- As₂SO₂ (space group P1), ordering with P1 symmetry, 67% of pairs unlike: RPA@r2SCAN energy relative to the ordered C2 structure -9.611 meV per atom